BiTlCs2Br6 (space group Fm-3m), -2.4% biaxial strain in the (001) plane by r²SCAN+D3(BJ) → m_e* 0.26 m_0
ordered Mg1.5Zn0.5SnO4 (space group R-3m) by DFT (PBEsol) → m_e* 0.24 m_0
GeSiN2O (space group Cm), -3% uniaxial strain along [100] by DFT (PBE) → m_e* 0.45 m_0
In4BP5 (space group Cm), -1% biaxial strain in the (001) plane by r2SCAN meta-GGA → m_e* 0.33 m_0
Pb5MgSe3Te3 (space group P3m1) by r²SCAN+SOC → m_e* 0.48 m_0
YAlGa2N4 (space group R3m), on the lattice of YScGa2N4 by optB88-vdW → m_e* 0.28 m_0
ZnCd6S7 (space group I-4m2), -2% biaxial strain in the (110) plane by DFT (PBE) → m_e* 0.15 m_0
ordered Cd0.5Zn0.5Se (space group P63mc) by LDA+U → m_e* 0.06 m_0
AgCuCs6O2 (space group P-6m2) by DFT (PBEsol) → m_e* 0.56 m_0
Zn5CdO6 (space group Cm), +1.6% biaxial strain in the (100) plane by AM05 → m_e* 0.12 m_0
ScGe2SbTe5 (space group P3m1), -1% biaxial strain in the (0001) plane by DFT (PBE) (remark: doubtful) → m_e* 0.53 m_0
ZrSn2S6, sheet by DFT (PBEsol) → m_e* 0.62 m_0